Computed values

Y5Ge2O12 (C2/m) by r2SCAN → bulk elastic modulus 168 GPa
HgGa4As4Se (R3m) by r²SCAN+rVV10 → lattice thermal conductivity along the a axis at 300 K from the Boltzmann transport equation with r2SCAN 5.11 W m⁻¹ K⁻¹, component of the lattice thermal conductivity tensor along b at 300 K (DFT-r2SCAN, BTE) 5.11 W m⁻¹ K⁻¹, κL along c at 300 K (r2SCAN-BTE) 0.91 W m⁻¹ K⁻¹, r2SCAN BTE mean free path Λ50 at 50% thermal conductivity accumulation at 300 K 18.3 nm, κL (avg., isotopically pure, 300 K, r2SCAN-BTE) 3.76 W m⁻¹ K⁻¹, τ_4ph⁻¹/τ_tot⁻¹ for heat-carrying modes (r2SCAN-BTE, T = 300 K) 18.4 %
MgGa2N2 (R-3m) by r2SCAN → D_calc 5.48 g cm⁻³, energy above the convex hull of competing phases -1 meV per atom, cohesive energy (E_coh) 4.05 eV/atom
(11-20) Mn12Ge5 surface (R32) by r2SCAN → specific surface energy 1.4 J/m2
(112) ScZr2In surface (I4/mmm) by PBEsol → work function φ 4.0 eV
Ba3V4O13 (C2/c) by r2SCAN → elastic shear modulus 15 GPa, Young modulus 41 GPa
YSbTe (P4/nmm) by r²SCAN+rVV10, with independent particles → film extinction coefficient at 248 nm 2.74, optical constant n of the film at a wavelength of 248 nm 2.35
TiNb3Al2C2 (P3m1) by r2SCAN → second-highest principal plasma energy divided by the highest 1, total solar absorptance of a smooth, flat surface 48 %, visible light transmittance of a film 200 nm thick 0.00 %, plasmonic quality factor −ε1/ε2 at 555 nm 0.00, reflectivity at 555 nm 43 %, ΔR between polarizations at 555 nm 3 points